DFT results

Formula; Space group; Method; Remark; Formation energy [eV/atom]
PtZnSi; P4/nmm, tetragonal; HSE06; doubtful: it includes the strain energy of another functional's geometry; -0.54